| Compound | Case | Method | Remark | s-like net spin within the atom's PAW radius [electrons] |
|---|---|---|---|---|
| amorphous InGaZnO4 | H atom (neighbours Zn at 1.72 Å (which has 4 O), In at 2.13 Å (6 O); nearest O at 2.17 and 2.52 Å) with the most spin in its sphere at interstitial H (charge 0; as H on metal; nearest metals Zn at 1.7 Å, In at 2.1 Å, In at 2.7 Å, In at 3.1 Å and Ga at 3.3 Å) | HSE06 on r2SCAN geometries | a learned potential made the glass; the structure isn't a minimum in HSE06; this form is never the stable one in HSE06 | 0.225 |